{"compound": "wurtzite AlN", "space_group": "P63mc", "system": "Li on Al's site next to Sc on Al's site, charge 0, spin 1, about Cs symmetry, nucleus: Li with 4 N at 1.91 to 2.16 Å, part of the defect, 2.15 Å from the atom with the most spin", "method": "r2SCAN on HSE06 geometries", "isotropic ⁷Li hyperfine coupling a [MHz]": -7.91, "axial ⁷Li hyperfine coupling b (A∥ = a + 2b) [MHz]": -1.39, "quadrupole coupling eQVzz/h of ⁷Li [MHz]": 0.32, "net spin on the atom (in its Voronoi cell) [electrons]": 0.060}
{"compound": "divanadium nitride", "space_group": "P-31m, trigonal", "system": "boron interstitial migration, slowest axis ∥ [001]", "method": "r2SCAN+rVV10 + harmonic transition-state theory on rescaled r2SCAN geometries and vibrations", "remark": "not checked against measurements; the lowest interstitial has a host atom off its site, which may take a high barrier to reach; in the undisturbed crystal it would dissolve less, bind to vacancies more strongly and perhaps move faster; one saddle of the network is mostly a move of host atoms, with an assumed prefactor", "log10 of the diffusivity in m²/s (100 °C)": -42.8, "log10 of the diffusivity in m²/s (400 °C)": -26.5, "log10 of the diffusivity in m²/s (800 °C)": -18.9, "activation energy of diffusion (Arrhenius slope at 400 °C) [eV]": 2.71, "log10 of the diffusion prefactor D0 in m²/s (400 °C)": -6.2}